Simulation summary

Within rev-vdW-DF2, CO2 adsorbed on Rh(211) precovered with 9.4 CO per nm² (1.07 nm² cell) is found to have a O-C bond length within the adsorbate of 1.17 Å.